Q: What does LAK ΔSCF on r2SCAN geometries give for an O atom (neighbours Zn at 1.92 Å (which has 4 O), Zn at 1.95 Å (4 O), Zn at 1.96 Å (4 O), In at 2.13 Å (5 O)) in amorphous In-Ga-Zn-O (In:Ga:Zn = 2:1:2) (defect-free, quenched sample 5) (remark: not checked against measurements; a learned potential made the glass)?
A: The O 1s BE shift vs. mean O BE of the defect-free film is -0.36 eV.

Task: estimate the LAK ΔSCF on r2SCAN geometries result for an O atom (of a hydroxyl; neighbours Ga at 1.96 Å (which has 5 O), Ga at 2.22 Å (5 O), In at 2.29 Å (4 O); H at 0.972 Å; 0.97 Å from the defect) at interstitial H (charge -1; as a hydroxyl; nearest metals Ga at 2.5 Å, Ga at 2.5 Å, Ga at 2.8 Å, In at 2.8 Å and In at 3.0 Å) in amorphous In-Ga-Zn-O (In:Ga:Zn = 1:2:1) (remark: a learned potential made the glass; it may ionize in a larger cell; metals trap two of the electrons, and in HSE06 such forms are almost never as stable as charge +1; includes a lasting rearrangement of the glass; without the cell's charged background, about 0.2 eV higher per unit of positive charge).
Answer: O 1s BE shift vs. mean O BE of the defect-free film 1.78 eV

Q: What does HSE06 ΔSCF on r2SCAN+rVV10 geometries give for an O atom (bonded to H and O, and to Hf of the surface; donating an H bond to F) of intact adsorbed H2O2 on fluorinated ($\bar{1}$11) facet of m-HfO$_2$ (θ_F = 18.3 nm⁻²) (coverage 0.76 per nm²) (remark: not checked against measurements; the surface is metastable, as it has a lower form; a bond of the surface opens; less sure, as electrons probably drifted into a level that the hole pulls down)?
A: The O 1s core-level shift (CLS) referenced to the O with H and O as bonded neighbors in isolated gas-phase H$_2$O$_2$ is 0.71 eV.

Task: estimate the r2SCAN ΔSCF result for an O atom (neighbours Ga at 1.83 Å (which has 3 O), Ga at 1.84 Å (4 O), Zn at 2.05 Å (4 O); 2.84 Å from the defect) at interstitial H (charge -1; as H on metal; nearest metals Ga at 1.6 Å, Zn at 2.1 Å, Zn at 2.8 Å, Ga at 2.9 Å and Zn at 3.5 Å) in a-GaZnO (Ga:Zn = 2:1) (remark: not checked against measurements; a learned potential made the glass; usually not the lowest form at this charge; includes a lasting rearrangement of the glass; without the cell's charged background, about 0.2 eV higher per unit of positive charge).
Answer: O 1s BE shift vs. mean O BE of the defect-free film -0.33 eV

Task: estimate the r2SCAN ΔSCF on r2SCAN+rVV10 geometries result for an O atom (in ClHO2V; bonded to H and V; accepting an H bond from O, donating an H bond to O) of the adsorbed product of the step O-VOCl2* + H2O → O-VOCl(OH)* + HCl (earlier: VOCl3 binds at O-H and loses Cl as HCl) on OH-terminated α-cristobalite SiO$_2$(101) bearing 4.9 single Si–OH groups per square nanometer (coverage 0.61 per nm²) (remark: not checked against measurements; the product may have lower forms).
Answer: E$_B$(O 1s) − E$_B$(O 1s, O bonded to V in VOCl$_3$ gas) -0.67 eV, ΔBE_initial(O 1s) vs. O bonded to V in VOCl$_3$(g) -0.69 eV and O 1s BE shift due to final-state effects, referenced to O bound to V in VOCl$_3$ vapor 0.02 eV

Q: What does PBEsol ΔSCF on HSE06 geometries give for an O atom (bonded to 3 Al at 1.74 to 1.96 Å; 2.8 Å from the defect's centre; 2.2 Å into the amorphous Al2O3 from the interface) at an O vacancy with added S (charge 0; 0.1 Å into the amorphous Al2O3 from the interface) in a stack of amorphous Al$_2$O$_3$ film on amorphous InGaZn$_4$O$_7$ (remark: atoms' shifts narrowly missed their lab check; one small model of the interface; includes a wider rearrangement of the stack)?
A: The O 1s BE shift vs. the same atom without the defect is -0.52 eV, the O 1s core-level shift in the initial-state approximation, with respect to the same atom in the absence of the defect is -0.57 eV and the final-state component of the O 1s CLS vs. the same atom in the defect-free cell is 0.05 eV.

Task: estimate the LAK ΔSCF on r2SCAN geometries result for an O atom (neighbours Ga at 1.84 Å (which has 4 O), Ga at 1.93 Å (5 O), Zn at 2.12 Å (3 O), Zn at 2.23 Å (4 O); 2.57 Å from the defect) at interstitial H (charge -1; as H on metal; nearest metals Zn at 1.7 Å, Zn at 1.7 Å, Zn at 2.8 Å, Zn at 3.1 Å and Ga at 3.2 Å) in amorphous Ga-Zn oxide (Ga:Zn = 1:1) (remark: not checked against measurements; a learned potential made the glass; usually not the lowest form at this charge; without the cell's charged background, about 0.2 eV higher per unit of positive charge).
Answer: O 1s BE shift vs. mean O BE of the defect-free film -0.46 eV

Task: estimate the r2SCAN ΔSCF on HSE06 geometries result for an O atom (bonded to 2 Hf at 1.91 to 1.95 Å with an angle of 141°; 5.1 Å from the defect's centre; 1.0 Å into the monoclinic HfO2 from the interface) at interstitial H (charge -1; 4.2 Å into the monoclinic HfO2 from the interface) in a stack of m-HfO$_2$(001)/a-SiO$_2$ heterostructure (remark: atoms' shifts narrowly missed their lab check; one small model of the interface).
Answer: O 1s BE shift vs. the same atom without the defect -0.27 eV

Q: What does LAK ΔSCF on r2SCAN geometries give for an O atom (neighbours Ga at 1.85 Å (which has 4 O), Ga at 1.89 Å (4 O), Ga at 2.05 Å (5 O); 2.8 Å from the defect) at an O vacancy (charge +2; the missing O was bonded to 1 In and 2 Ga; nearest metals In at 2.1 Å, Ga at 2.2 Å, Ga at 2.4 Å, Ga at 3.0 Å and Ga at 3.7 Å) in a-InGaO (In:Ga = 1:2) (remark: not checked against measurements; a learned potential made the glass; includes a lasting rearrangement of the glass; without the cell's charged background, about 0.2 eV higher per unit of positive charge)?
A: The O 1s BE shift vs. mean O BE of the defect-free film is 0.32 eV.

Q: What does PBEsol ΔSCF on HSE06 geometries give for an O atom (bonded to 1 H at 0.97 Å and 2 In at 2.08 to 2.19 Å; bonded to the added H; 3.2 Å into the amorphous In2O3 from the interface) at an In vacancy with added 3 H (charge +2; 3.5 Å into the amorphous In2O3 from the interface) in a stack of amorphous HfO$_2$ film on amorphous In$_2$O$_3$ (remark: atoms' shifts narrowly missed their lab check; one small model of the interface; includes a wider rearrangement of the stack)?
A: The O 1s BE shift vs. the same atom without the defect is 1.78 eV, the O 1s core-level shift in the initial-state approximation, with respect to the same atom in the absence of the defect is 0.87 eV and the final-state component of the O 1s CLS vs. the same atom in the defect-free cell is 0.91 eV.

Q: What does HSE06 ΔSCF on r2SCAN geometries give for an O atom (neighbours Ga at 1.86 Å (which has 4 O), In at 2.08 Å (5 O), In at 2.09 Å (6 O)) in amorphous In-Ga-Zn oxide (In:Ga:Zn = 2:3:1) (defect-free, quenched sample 5) (remark: not checked against measurements; a learned potential made the glass)?
A: The O 1s BE shift vs. mean O BE of the defect-free film is -0.18 eV.

Q: What does r2SCAN ΔSCF on HSE06 geometries give for an O atom (bonded to 4 Al at 1.84 to 1.90 Å; 4.4 Å from the defect's centre; 3.5 Å into the amorphous Al2O3 from the interface) at an O vacancy (charge +2; 5.1 Å into the amorphous Al2O3 from the interface) in a stack of amorphous HfO$_2$ film on amorphous Al$_2$O$_3$ (remark: atoms' shifts narrowly missed their lab check; one small model of the interface; includes a wider rearrangement of the stack)?
A: The core-level shift (CLS) of O 1s from its mean binding energy inside the pristine (defect-free) amorphous Al$_2$O$_3$ is 2.06 eV.

Q: What does PBEsol ΔSCF on r2SCAN+rVV10 geometries give for a surface O atom (bonded to 4 La; 1.1 Å below the adsorbate-free surface's top heavy atom) beside reacted EtSH (split into C2H5S (on La) and H (on O)) on bare hexagonal La$_2$O$_3$(0001) surface (coverage 0.83 per nm²) (remark: its lab check passed, but had no case like this; the substrate's O line converged slowly; other products may be lower; a little less sure, as it converged slowly)?
A: The XPS chemical shift of O 1s from the substrate component is -0.25 eV.

Q: What does r2SCAN ΔSCF give for the F–Ga complex (F$_{\mathrm{O}}$–Ga$_{\mathrm{Mg}}$) in periclase (magnesium monoxide) (charge 0, atom: O with 1 Ga at 2.10 Å and 5 Mg at 2.11 to 2.14 Å, 2.1 Å from the defect) (remark: such values missed their lab check)?
A: The O 1s XPS chemical shift relative to the defect-free host is -0.02 eV, the O 1s initial-state CLS vs. defect-free bulk is 0.43 eV and the ΔE$_B$(O 1s) due to final-state effects (vs. the pristine host) is -0.45 eV.

Q: What does LAK ΔSCF on r2SCAN geometries give for an O atom (neighbours Zn at 1.95 Å (which has 3 O), Zn at 1.96 Å (4 O), Zn at 1.98 Å (5 O), Zn at 1.99 Å (4 O); 2.65 Å from the defect) at an O vacancy (charge 0; the missing O was bonded to 1 Ga and 3 Zn; nearest metals Zn at 1.4 Å, Ga at 1.7 Å, Zn at 1.9 Å, Zn at 2.4 Å and Zn at 3.4 Å) in amorphous Ga-Zn oxide (Ga:Zn = 1:2) (remark: not checked against measurements; a learned potential made the glass)?
A: The O 1s BE shift vs. mean O BE of the defect-free film is -0.60 eV.

Q: What does r2SCAN ΔSCF give for an O atom (bonded to 4 Al at 1.82 to 2.16 Å; 2.8 Å into the amorphous Al2O3 from the electrode's outer plane) in a stack of Al$_2$O$_3$ (amorphous) between the (111) faces of two platinum electrodes (remark: atoms' shifts narrowly missed their lab check; one small model of the interface; the shift's zero is unsure by a few tenths of an eV)?
A: The O 1s binding energy shift relative to the average in amorphous Al$_2$O$_3$ at 3 to 5.5 Å from the metal is -0.19 eV.

Task: estimate the r2SCAN ΔSCF result for an O atom (neighbours Ga at 1.91 Å (which has 4 O), Ga at 1.92 Å (4 O), Ga at 1.95 Å (5 O); 1.63 Å from the defect) at an O vacancy (charge +2; the missing O was bonded to 2 Ga and 1 Zn; nearest metals Ga at 1.8 Å, Zn at 2.4 Å, Ga at 2.5 Å, Ga at 3.2 Å and Ga at 3.5 Å) in a-GaZnO (Ga:Zn = 5:1) (remark: not checked against measurements; a learned potential made the glass; without the cell's charged background, about 0.2 eV higher per unit of positive charge).
Answer: O 1s BE shift vs. mean O BE of the defect-free film 0.50 eV

Q: What does LAK ΔSCF on r2SCAN geometries give for an O atom (neighbours In at 2.09 Å (which has 4 O), In at 2.17 Å (6 O), In at 2.19 Å (5 O), In at 2.27 Å (6 O)) in amorphous In-Ga-Zn-O (In:Ga:Zn = 4:1:1) (defect-free, quenched sample 7) (remark: not checked against measurements; a learned potential made the glass)?
A: The O 1s BE shift vs. mean O BE of the defect-free film is 0.42 eV.

Task: estimate the HSE06 ΔSCF result for an O atom (bonded to 1 Si at 1.62 Å and 1 Al at 1.69 Å with an angle of 133°; bonded to the added Al; 0.1 Å into the amorphous SiO2 from the Si0.75Ge0.25/SiO2 interface at the channel's lower face) at a Si dangling bond (backed by two Ge and one O) with Al in place of the Si (charge 0; 0.7 Å into the Si0.75Ge0.25 from the Si0.75Ge0.25/SiO2 interface at the channel's lower face) in a stack of HfO$_2$/SiO$_2$ dielectric stack on the (001) surface of Si$_{0.75}$Ge$_{0.25}$ constrained in plane to the Si lattice constant (remark: atoms' shifts narrowly missed their lab check; one small model of the interface; the alloy is an ordered stand-in).
Answer: O 1s BE shift vs. the same atom without the defect -0.60 eV

Task: estimate the LAK ΔSCF on r2SCAN geometries result for an O atom (neighbours In at 2.05 Å (which has 5 O), In at 2.06 Å (5 O), In at 2.16 Å (6 O); 2.6 Å from the defect) at an O vacancy (charge +2; the missing O was bonded to 4 In; nearest metals In at 2.3 Å, In at 2.4 Å, In at 2.5 Å, In at 2.8 Å and In at 3.0 Å) in a-InGaO (In:Ga = 2:1) (remark: not checked against measurements; a learned potential made the glass; without the cell's charged background, about 0.2 eV higher per unit of positive charge).
Answer: O 1s BE shift vs. mean O BE of the defect-free film 0.63 eV

Q: What does r2SCAN ΔSCF give for an O atom (of a hydroxyl; neighbours Zn at 1.94 Å (which has 4 O), Zn at 2.01 Å (4 O), Zn at 2.10 Å (4 O); H at 0.994 Å; 0.99 Å from the defect) at interstitial H (charge +1; as a hydroxyl; nearest metals Zn at 2.5 Å, Ga at 2.5 Å, Zn at 2.5 Å, Zn at 2.6 Å and Zn at 2.7 Å) in a-GaZnO (Ga:Zn = 1:5) (remark: a learned potential made the glass; without the cell's charged background, about 0.2 eV higher per unit of positive charge)?
A: The O 1s BE shift vs. mean O BE of the defect-free film is 1.08 eV.

Task: estimate the r2SCAN ΔSCF result for an O atom (neighbours Zn at 1.92 Å (which has 4 O), Zn at 2.02 Å (4 O), In at 2.16 Å (5 O), Zn at 2.16 Å (4 O); 2.25 Å from the defect) at an O vacancy (charge 0; the missing O was bonded to 3 In and 1 Zn; nearest metals In at 1.9 Å, Zn at 2.3 Å, In at 2.4 Å, In at 2.5 Å and Zn at 2.8 Å) in amorphous In-Ga-Zn-O (In:Ga:Zn = 2:1:3) (remark: not checked against measurements; a learned potential made the glass; it may ionize in a larger cell).
Answer: O 1s BE shift vs. mean O BE of the defect-free film -0.38 eV

Task: estimate the r2SCAN ΔSCF on HSE06 geometries result for an O atom (bonded to 1 H at 1.02 Å and 1 Si at 1.58 Å with an angle of 109°; bonded to the added H; 1.3 Å into the amorphous SiO2 from the interface at the C face (000-1) of 4H-SiC) at interstitial H (charge -1; 0.5 Å into the amorphous SiO2 from the interface at the C face (000-1) of 4H-SiC) in a stack of SiO$_2$ (nitrided) on SiC (4H polytype, polar planes) (remark: atoms' shifts narrowly missed their lab check; one small model of the interface; its carriers may lie in a trap of the stack's own; the H stays a proton, with its electrons on the stack's own atoms).
Answer: core-level shift (CLS) of O 1s from its mean binding energy inside the pristine (defect-free) amorphous SiO$_2$ -2.38 eV

Task: estimate the r2SCAN ΔSCF on HSE06 geometries result for an O atom (bonded to 2 Si at 1.62 to 1.64 Å with an angle of 140°; 4.1 Å from the defect's centre; 0.6 Å into the amorphous SiO2 from the interface) at a Si vacancy with added H (charge -1; 3.0 Å into the Si from the interface) in a stack of Si(001)–SiO$_2$ interface model 3 (remark: atoms' shifts narrowly missed their lab check; one small model of the interface; atoms move off their sites).
Answer: O 1s BE shift vs. the same atom without the defect -0.39 eV